amorphous InGaZnO4 of low density (5.53 g/cm³), In atom (neighbours O at 2.10, 2.17 and 2.28 Å; nearest metal Zn at 3.33 Å; 2.19 Å from the defect) with the most spin in its sphere at an O vacancy holding one H (charge 0; as H on metal; the missing O was bonded to 2 In and 1 Zn; nearest metals Zn at 1.9 Å, In at 2.2 Å, In at 2.2 Å, In at 3.2 Å and Zn at 3.2 Å) / LAK on r2SCAN geometries (remark: a learned potential made the glass; it may ionize in a larger cell; this form is never the stable one in HSE06) / s-orbital spin population in the atom's PAW sphere: 0.279 electrons / p contribution to the atom's net spin in its projector augmented-wave (PAW) sphere: 0.082 electrons / d contribution to the atomic spin moment inside the PAW sphere: -0.010 electrons
In-Ga-Zn oxide (amorphous, 1:1:2 metal atomic ratio), H atom (neighbours Ga at 1.66 Å (which has 3 O), Zn at 1.70 Å (3 O); nearest O at 2.67 and 2.81 Å) at an O vacancy holding one H (charge 0; as H on metal; the missing O was bonded to 1 Ga and 2 Zn; nearest metals Ga at 1.8 Å, Zn at 2.1 Å, Zn at 2.7 Å, Zn at 2.8 Å and Zn at 3.7 Å) / LAK on r2SCAN geometries (remark: a learned potential made the glass; it may ionize in a larger cell; this form is never the stable one in HSE06) / s-orbital spin population in the atom's PAW sphere: 0.004 electrons
In-Ga-Zn oxide (amorphous, 1:2:1 metal atomic ratio), Zn atom (neighbours O at 1.94, 1.97, 2.01 and 2.05 Å; nearest metal In at 2.96 Å; 4.78 Å from the defect) at an O vacancy holding two H (charge +1; as H2; the missing O was bonded to 1 In, 1 Ga and 1 Zn; nearest metals Ga at 2.0 Å, Zn at 2.0 Å, In at 2.9 Å, Ga at 3.1 Å and Ga at 3.2 Å) / r2SCAN meta-GGA (remark: a learned potential made the glass; this form is never the stable one in HSE06) / s-orbital spin population in the atom's PAW sphere: 0.003 electrons / p contribution to the atom's net spin in its projector augmented-wave (PAW) sphere: 0.002 electrons / d contribution to the atomic spin moment inside the PAW sphere: 0.001 electrons
amorphous Ga-Zn-O with Ga:Zn = 1:1, Ga atom (neighbours O at 1.87, 1.91, 1.92, 2.01 and 2.06 Å; nearest metal Ga at 3.11 Å; 3.82 Å from the defect) at interstitial H (charge 0; as H on metal; nearest metals Zn at 1.8 Å, Ga at 2.6 Å, Ga at 2.7 Å, Ga at 2.8 Å and Ga at 2.9 Å) / HSE06 on r2SCAN geometries (remark: a learned potential made the glass; this form is never the stable one in HSE06) / s-orbital spin population in the atom's PAW sphere: -0.001 electrons / p contribution to the atom's net spin in its projector augmented-wave (PAW) sphere: 0.000 electrons / d contribution to the atomic spin moment inside the PAW sphere: 0.001 electrons